| Formula | Symmetry | Case | Method | Remark | Result |
|---|---|---|---|---|---|
| RhSi (rhodium silicide) | Pnma | vacancy-mediated migration of Ni, at a Si lattice site with a paired Si vacancy, cell axes ordered b < a < c | r2SCAN | not checked against measurements; activation energies built on it missed their lab check | migration energy along [010] 0.56 eV; upper limit on the migration energy for diffusion in all three dimensions 1.70 eV; highest transition-state energy among the impurity hops, referenced to the ground-state impurity–vacancy complex 0.36 eV |
| second intermediate in the aqueous cleavage of the Si-Si bond of Si(OH)F-Si on an edge of a ten-atom cage cut from silicon and capped with H, as on a (100) face (a cluster model of silicon) by HF2⁻ with NH4⁺ | - | 3 further explicit waters, etchant at 1 mol/L, its parts already together, associative path; at this point: with the bond broken and a new group on the center | ωB97M-V/SMD//B3LYP-D4 | - | IAO partial charge of the central Si 1.64 e; charge of the departing Si atom in the intrinsic atomic orbital basis -0.41 e |
| V (vanadium) | Im-3m | one boron atom captured by a single vacancy | RPBE on rescaled r2SCAN geometries | not checked against measurements; run without spin, though r2SCAN would give the crystal moments | base-10 logarithm of the number of vacancies per host atom needed to bind half of the boron atoms at 100 °C -28.7; base-10 logarithm of the number of vacancies per host atom needed to bind half of the boron atoms at 400 °C -16.1; base-10 logarithm of the number of vacancies per host atom needed to bind half of the boron atoms at 800 °C -10.3 |
| amorphous oxide with a metal composition of In:Ga:Zn = 5:1:3 | - | O atom (bonded to 2 In and 1 Ga; 3.21 Å from the defect) at an O vacancy (charge 0; the missing O was bonded to 2 In, 1 Ga and 1 Zn; nearest metals In at 1.7 Å, In at 1.9 Å, Zn at 2.6 Å, Ga at 3.2 Å and Ga at 3.3 Å) | r2SCAN | not checked against measurements; a learned potential made the glass; with the core hole its sign may differ | O 1s binding energy shift without final-state effects, relative to the O average in the defect-free film -0.39 eV; O 1s BE shift (initial state only, same atom, defective minus pristine) -0.28 eV |
| amorphous gallium zinc oxide with an atomic Ga:Zn ratio of 1:2 | - | Ga atom (bonded to 4 O; 3.36 Å from the defect) at interstitial H (charge +1; as a hydroxyl; nearest metals Zn at 2.4 Å, Zn at 2.5 Å, Ga at 2.6 Å, Zn at 2.7 Å and Ga at 3.4 Å) | r2SCAN | such values missed their lab check; a learned potential made the glass; includes a lasting rearrangement of the glass; the sign means little, as η is near 1 | ⁷¹Ga QCC (C_Q) -19.5 MHz; quadrupolar asymmetry 0.98 |
| 2H-aluminum nitride | - | Ti-Si pair (Ti(Al)–Si(Al)), lowest-energy structure taken separately for each charge | r2SCAN | not checked against measurements | (+/0) defect level above the top of the valence band 3.81 eV; pressure coefficient of ε(+1/0) − E_V 11 meV/GPa; pressure coefficient of the (+1/0) transition level relative to the conduction band, as depth below the CBM 31 meV/GPa |
| Ga2O3 (amorphous) | - | O atom (bonded to 3 Ga; 2.65 Å from the defect) at interstitial H (charge -1; as H on metal; nearest metals Ga at 1.6 Å, Ga at 2.5 Å, Ga at 3.0 Å, Ga at 3.2 Å and Ga at 3.3 Å) | r2SCAN | such values missed their lab check; a learned potential made the glass; usually not the lowest form at this charge; includes a lasting rearrangement of the glass | nuclear quadrupole coupling constant C_Q of ¹⁷O 4.95 MHz; quadrupolar asymmetry 0.58 |
| ZrI* dissociation to Zr* + I* on Al-terminated ZrAl3(110) (D0₂₃ structure) | - | - | harmonic transition-state theory on RPBE//rev-vdW-DF2 | - | log10 of the forward rate coefficient in s⁻¹ at 200 °C 1.6; log10 of the forward rate coefficient in s⁻¹ at 300 °C 3.5; log10 of the forward rate coefficient in s⁻¹ at 400 °C 4.8; 300 °C reverse rate constant per site at unit coverages, log10(k/s⁻¹) 9.6 |
| clean C54-TiSi2(001) slab | - | C atom (bonded to H and 2 C, and to Si of the surface) of intact adsorbed RuCp2, adsorbate coverage of 0.64 per nm² | r2SCAN+rVV10 | the thin slab distorts; the surface is metastable, as it has a lower form; partly dissociated, with a bond stretched by over 18%; a bond of the surface opens | C-H bond distance 1.11 Å; lower end of the C–C bond-length range 1.48 Å; longest C–C bond 1.53 Å; C–Si bond length to the surface 1.97 Å; height h above the top non-H atom of the adsorbate-free slab 2.0 Å |
| zero-bias junction of FE Hf0.5Zr0.5O2(001) (Pca2_1) with Ti-terminated TiN(111) on both sides | - | 8 cation planes thick, ordered alloy, rock-salt TiN strained to fit the film, single domain, polarization counted from cubic fluorite, with Sn in place of all the outermost cations at its top interface, polarized away from the top interface, at the interface that the polarization points away from | r2SCAN+rVV10 | not checked against measurements; an interface reacted; the film became distorted at an interface; the film reconstructed here | height of the first electrode layer above the film's outermost cations 2.70 Å; interface-plane rumpling on the electrode side 0.20 Å; areal Bader charge density of the nearer half of the electrode 9.53 e/nm²; average net charge on the film's outermost oxygen atoms from Bader analysis -1.31 e; maximum height of the film's O atoms above its outermost cation plane 1.67 Å |
| glassy SiO_x at x = 1.75 (Si40O70 structural model) | - | reaction Si-O + H2 → Si-H + H-O of one molecule with one Si-O bond, one typical bond, r = 1.62 Å, θ(Si–O–Si) = 125°, nearest neighbors of attacked Si: 4 O, of leaving O: 2 Si | rev-vdW-DF2 on r2SCAN+rVV10 geometries | barely checked against measurements; the glass is a bond-switching model; probably about 0.2 eV too low, to judge by coupled cluster on molecules | transition-state energy relative to the gas-phase molecule and pristine glass 2.62 eV; barrier to reaction from the molecule's energetically most favourable state beside the bond 2.11 eV |
| an As vacancy near the interface of pseudomorphic In0.5Ga0.5P on GaAs(001) | - | 7.7 Å into the GaAs from interface 1, at a site bonded to 4 Ga | TASK | one site in one model; a metastable level in HSE06; the defect moves or rebonds away from this site; not converged with the cell's size; the same calculation in HSE06 missed its lab check | thermodynamic charge transition level ε(-1/-2) referenced to the GaAs valence band maximum 1.01 eV; thermodynamic charge transition level ε(-2/-3) referenced to the GaAs valence band maximum 0.58 eV |
| amorphous Ga-Zn oxide (Ga:Zn = 5:1) | - | O atom (bonded to 3 Ga; 2.41 Å from the defect) at an O vacancy holding one H (charge -1; as H on metal; the missing O was bonded to 3 Ga; nearest metals Ga at 1.5 Å, Ga at 1.5 Å, Ga at 1.8 Å, Ga at 3.3 Å and Ga at 3.5 Å) | LAK on r2SCAN geometries | such values missed their lab check; a learned potential made the glass; metals trap two of the electrons | nuclear quadrupole coupling constant C_Q of ¹⁷O 5.86 MHz |
| Co(0001) with no preadsorbed species | - | band of the symmetric Co-N stretch of NH bonded to C and two Co (mixed with the motion of the slab's own bonds; one mode per cell) at the reacting site after the step aniline → NHPh* + H* (aniline dissociates at a bond to H), lateral cell size 0.8 nm² | rev-vdW-DF2 | the product may have lower forms | average length of the stretching bonds 2.119 Å |
| β-silicon nitride | P6_3/m | Os on the Si site, charge -1, spin 1/2, about Cs symmetry, nucleus: Os with 5 N at 1.89 to 2.46 Å, part of the defect and with the most spin | PBEsol on HSE06 geometries | - | net unpaired spin inside the atomic Voronoi polyhedron 0.586 electrons |
| hydroxylated (101) surface of α-cristobalite SiO2, 4.9 OH nm⁻², all single silanols | - | reaction O-Y(C5H5)2* + O3 → O-Y(C5H5)(C5H5O3)* (oxidant's insertion; following O-H* + YCp3 → O-Y(C5H5)2* + CpH; the grafted Y is bonded to one O and one OH of the surface), 1.63 nm² slab cell | transition-state theory on RPBE//r2SCAN+rVV10 | not checked against measurements; one determinant describes ozone poorly | log10 of the reaction rate per free site in s⁻¹ from the gas at 1 Torr and 100 °C -1.8; log10 of the reaction rate per free site in s⁻¹ from the gas at 1 Torr and 200 °C -1.2; log10 of the reaction rate per free site in s⁻¹ from the gas at 1 Torr and 300 °C -0.8; log10 of the reaction rate per free site in s⁻¹ from the gas at 1 Torr and 400 °C -0.5; log k (base 10, s⁻¹) referenced to the adsorbed state, T = 100 °C 7.5; log k (base 10, s⁻¹) referenced to the adsorbed state, T = 200 °C 8.4 |
| reaction TiF4* + Al* → TiF3* + AlF* on Al-terminated γ-TiAl(110) precovered with 17.5 Al per nm² | - | simulation cell of 1.37 nm² in the surface plane | rev-vdW-DF2 | this method missed its lab check on clean surfaces' barriers; the barrier may be too low, as DFT didn't follow the whole path | transition-state energy relative to the separately adsorbed reactants 0.86 eV |
| oxygen interstitial defect in a-In-Ga-O, In/Ga = 1/1 | - | - | HSE06 | a learned potential made the glass; not checked against measurements; it may sooner change its charge at some sites; a lower hop is often missed | standard deviation over sites of the lowest single-hop barrier (charge -2, the spare oxide ion moves on) 0.32 eV |
| interstitial H in amorphous InGaZnO4 of low density (4.75 g/cm³) | - | 168-atom sample no. 1 | r2SCAN + transition-state theory | a learned potential made the glass; the activation energy is too high, to judge by measurements | lg(D / cm² s⁻¹) at 100 °C for q = +1 -15.4 |
| h-boron nitride | P6_3/mmc | Al on the B site, at the measured lattice, charge -1, spin 1/2, about Cs symmetry, nucleus: B with 3 N at 1.44 to 1.45 Å, 2.53 Å from the atom with the most spin, mean of 2 alike | r2SCAN on HSE06 geometries | this charge is never the stable one; in a test radical the isotropic part was over 25% off the all-electron value | isotropic ¹¹B hyperfine coupling constant 0.40 MHz; dipolar hyperfine coupling T of ¹¹B (A∥ = a_iso + 2T) 1.47 MHz |
| O vacancy with added 2 H near the interface of SiO2 on the polar faces of 4H-SiC (model 3) | - | a-SiO2, 0.8 Å from interface 1 with the Si-terminated (0001) face of 4H-SiC | HISS | one site in one model; shallow levels aren't counted | favored charge state with the Fermi energy at the 4H-SiC VBM 2 e; defect charge state with the Fermi level at the conduction band edge of 4H-SiC 0.00 e |
| all-amorphous Al2O3-on-InGa3Zn2O8 stack | - | O atom (bonded to 1 S at 1.67 Å and 2 Al at 1.93 to 1.99 Å; bonded to the added S; 0.1 Å into the amorphous InGa3Zn2O8 from the interface) at an O vacancy with added S (charge +2; 1.4 Å into the amorphous InGa3Zn2O8 from the interface) in a stack | HSE06 | one small model of the interface; includes a wider rearrangement of the stack; an unsure alignment; atoms move off their sites | net charge on O from ground-state IAO population analysis -0.72 e |
| α-gallium nitride | - | H-O pair (H(i)–O(N)), total spin moment of 1 μB in the +1 charge state and 0 μB in the 0 charge state, with a metastable structure in the 0 charge state | DD-r2SCAN | one charge is never the lowest (negative U); the pair isn't bound at some charges | total mass-weighted distortion ΔQ (+1/0) 2.48 amu^½ Å; ΔR_max between charge states +1 and 0 0.52 Å |
| single Mg adatom at a square-microfacet (A-type) step on the Hf(0001) surface | - | - | transition-state theory on PBEsol | the same calculation in r2SCAN+rVV10 missed its lab check on barriers | rate constant k(25 °C) per path for descent of the step by hopping 45 s⁻¹; rate constant k(100 °C) per path for descent of the step by hopping 5900 s⁻¹; rate constant k(250 °C) per path for descent of the step by hopping 1.5e+06 s⁻¹; rate constant k(400 °C) per path for descent of the step by hopping 3.3e+07 s⁻¹ |
| sphalerite zinc selenide | - | Ti on the Zn site, M_tot = 1 μ_B at q = +1, M_tot = 2 μ_B at q = 0 | r2SCAN | such values missed their lab check | ΔE_rel at q = +1, initial geometry q = 0 0.27 eV; Huang-Rhys parameter for charge state +1, from the relaxed geometry of charge state 0 12; ħω_eff, charge state q = +1, along the +1/0 configuration coordinate 21 meV; ΔE_rel at q = 0, initial geometry q = +1 0.27 eV; Huang-Rhys parameter for charge state 0, from the relaxed geometry of charge state +1 12; ħω_eff, charge state q = 0, along the +1/0 configuration coordinate 21 meV |
| amorphous indium zinc oxide with an atomic In:Zn ratio of 5:1 | - | O atom (bonded to 4 In; 2.74 Å from the defect) at an O vacancy holding two H (charge +2; as one H on metal and a hydroxyl; the missing O was bonded to 2 In and 1 Zn; nearest metals Zn at 1.8 Å, In at 2.2 Å, In at 2.5 Å, In at 3.4 Å and In at 3.4 Å) | r2SCAN | not checked against measurements; a learned potential made the glass; without the cell's charged background, about 0.2 eV higher per unit of positive charge; with the core hole its sign may differ | O 1s binding energy shift without final-state effects, relative to the O average in the defect-free film 0.31 eV; O 1s BE shift (initial state only, same atom, defective minus pristine) 0.25 eV |
| F-covered Rh(111) at a coverage of 8.0 F atoms/nm², starting from the clean surface | - | lateral cell area of 0.75 nm² | r2SCAN+rVV10 | r2SCAN+rVV10's magnetism here may be an artefact | mean Bader atomic charge q_B of added fcc-site F bonded to 3 neighboring Rh -0.59 e; mean F–Rh bond distance for F adsorbed in an fcc hollow and coordinated to 3 Rh 2.244 Å |
| amorphous indium zinc oxide with an atomic In:Zn ratio of 2:1 | - | In atom (with a share of the trapped electrons; neighbours O at 2.12, 2.13, 2.16 and 2.47 Å; nearest metal In at 3.07 Å; 1.64 Å from the defect) at an O vacancy (charge 0; the missing O was bonded to 3 In; nearest metals In at 1.6 Å, In at 2.0 Å, In at 2.1 Å, Zn at 3.6 Å and Zn at 3.6 Å) | LAK ΔSCF on r2SCAN geometries | not checked against measurements; a learned potential made the glass | In 3d binding energy relative to the average for indium in the defect-free film -0.23 eV |
| EtOH adsorbed on Si(100)-(2×1), with one Br on each dimer atom | - | molecularly adsorbed at 0.85 per nm² | r2SCAN+rVV10 | - | q_ads (Bader, net) -0.01 e; adsorbate-induced shift of the vacuum level -0.02 eV |
| C | Fd-3m | Si on C's site next to interstitial C, charge +1, spin 1/2, about Cs symmetry, nucleus: Si with 4 C at 1.74 to 1.78 Å, part of the defect, 2.33 Å from the atom with the most spin | HSE06 | the isotropic part lacks core polarization | ²⁹Si principal hyperfine coupling constant (smallest in magnitude) 0.89 MHz; intermediate-magnitude principal value of the ²⁹Si hyperfine tensor -2.06 MHz; ²⁹Si principal hyperfine coupling constant of largest magnitude 2.84 MHz |
| Cl diffusion along the Σ13 (431)[-111] symmetric tilt grain boundary in fcc Cu | - | - | PBEsol | the same calculation in r2SCAN missed its lab check | activation energy for diffusion along [-111] (including any defect formation energy) 1.37 eV; activation energy for diffusion along [2-57] (including any defect formation energy) 1.37 eV |
| hydroxylated m-HfO2(-111) with 2.3 terminal and 2.3 bridging OH groups per nm² | - | band of the symmetric C-H stretch of CH2 bonded to two C (one mode per cell) at the reacting site after the step O-H* + Ru(EtCp)(dmpd) → O-Ru(EtCp)* + Hdmpd (dmpd = 2,4-dimethylpentadienyl), lateral cell size 1.3 nm² | PBEsol | the product may have lower forms | average length of the stretching bonds 1.108 Å |